Simulation summary

Compound  Case  Functional  Remark  Result
amorphous HfO2 with 6.7 OH per nm²  F atom (bonded to B, and to Hf of the surface) of intact adsorbed BF3, coverage 0.84 per nm²  r2SCAN+rVV10  one small patch, and a learned potential made the glass; a bond of the surface opens  bond length F-B 1.49 Å; bond length F-Hf (to the surface) 2.28 Å; height above the adsorbate-free surface's top heavy atom -1.1 Å
CoSi2(111) (bare, Si-Co-Si termination)  F atom (in BF2; bonded to B; one of 2 alike) of reacted BF3 (split into BF2 (on Co) and F (on Si)), adsorption density 0.91 nm⁻²  r2SCAN+rVV10  other products may be lower  bond length F-B 1.34 Å; height above the adsorbate-free surface's top heavy atom 2.3 Å
AlN(0001), with NH2 on three in four of the top Al atoms and NH3 on the rest  F atom (bonded to B; accepting 2 H bonds from N; one of 3 alike) of intact adsorbed BF3, coverage 1.00 per nm²  r2SCAN+rVV10  the slab has an unscreened polarization field  bond length F-B 1.39 Å; shortest hydrogen-bond length from H to its acceptor (accepted from N) 1.89 Å; height above the adsorbate-free surface's top heavy atom 2.0 Å
bare C54-TiSi2(001)  F atom (bonded to B) of intact adsorbed BF3, coverage 0.64 per nm²  r2SCAN+rVV10  the thin slab distorts; the surface is metastable, as it has a lower form  bond length F-B 1.35 Å; height above the adsorbate-free surface's top heavy atom 3.0 Å
amorphous SiO2 with 4.1 OH per nm²  F atom (in BF2; bonded to B; one of 2 alike) of reacted BF3 (split into BF2 (on O) and F (on Si)), coverage 0.69 per nm²  r2SCAN+rVV10  one small patch, and a learned potential made the glass; the surface is metastable, as it has a lower form; other products may be lower  bond length F-B 1.32 Å; height above the adsorbate-free surface's top heavy atom -0.1 Å
non-crystalline Si3N4 functionalized with NH2 at 4.3 groups/nm² and NH at 4.3 groups/nm²  F atom (bonded to B; one of 3 alike) of intact adsorbed BF3, adsorption density 0.86 nm⁻²  r2SCAN+rVV10  one small patch, and a learned potential made the glass; the surface is metastable, as it has a lower form  bond length F-B 1.39 Å; height above the adsorbate-free surface's top heavy atom 0.5 Å
bare RuAl(110)  F atom (bonded to B, and to Al of the surface) of intact adsorbed BF3, coverage 1.00 per nm²  r2SCAN+rVV10  -  bond length F-B 1.44 Å; bond length F-Al (to the surface) 2.10 Å; height above the adsorbate-free surface's top heavy atom 2.1 Å